Simulation summary

| Formula | Space group | Case | Theory | Remark | Result |
|---|---|---|---|---|---|
| Li$_4$ZnWO$_6$ | C2/m | - | hybrid DFT (HSE06) | - | calculated least direct gap 4.02 eV; density 5.79 g/cm³; energy above competing phases 47 meV/atom |
| Th$_2$GeTe | R$\bar{3}$m | - | DFT (PBEsol) | - | density 9.50 g/cm³; states at Fermi level 0.52 per eV per atom |
| β-GaAlO$_3$ | - | - | r2SCAN+rVV10 | - | net moment 0.00 μB per atom |
| NaPtAsS$_2$ | P2$_1$ | - | rev-vdW-DF2 | - | density 5.41 g/cm³ |
| Mn$_5$Sc$_3$Ti$_4$O$_{16}$ | Pm | - | DFT (r2SCAN) | - | calculated least direct gap 0.22 eV |
| Ti$_5$Re$_3$OsPd(10$\bar{3}$) slab | Pm | - | DFT (r2SCAN) | - | surface energy 2.90 J/m² |
| CdIn$_3$GeN$_5$(111) slab | C222$_1$ | - | DFT (r2SCAN) | - | surface energy 1.69 J/m² |
| Ti$_2$ZnN | Cmcm | - | DFT (r2SCAN) | - | density 5.78 g/cm³; energy above competing phases -8 meV/atom; cohesive energy 5.08 eV/atom; states at Fermi level 0.52 per eV per atom |
| InBO$_3$(10$\bar{1}$2) slab | P$\bar{3}$1c | - | DFT (r2SCAN) | - | surface energy 0.99 J/m² |
| Sr$_3$Mg$_3$Al$_8$(001) slab | Immm | - | DFT (r2SCAN) | - | work function 3.25 eV |
| Hf$_5$ZrN$_3$ | C2/m | - | DFT (r2SCAN) | 51% if the elements aren't told apart | share of the equilibrium shape on its main form of face 25 % |
| Ba2BiAlO6 | Fm-3m | element: O | DFT (r2SCAN) | - | energy of a vacancy of O in a face 0.27 eV |
| Ba$_4$Cu$_5$Ag | P2$_1$/m | - | DFT (r2SCAN) | - | volume 29.0 Å³ per atom |
| GdZn7Ni12O31N | P1 | - | r2SCAN+U | - | volume 10.0 Å³ per atom |
| MgAuTe2 | P-3m1 | (10-14) surface | r2SCAN+rVV10 | perhaps lowered by a distortion | surface energy 0.26 J/m² |
| GaAlN$_2$ | Pna2$_1$ | C at the N position | r2SCAN+rVV10, against HSE06's band edges | - | defect's acceptor level, above the valence-band top 1.55 eV; defect's deepest level, from the nearer band edge 1.55 eV; peak energy of the acceptor's emission 2.30 eV; defect's classical barrier to capture 2.26 eV |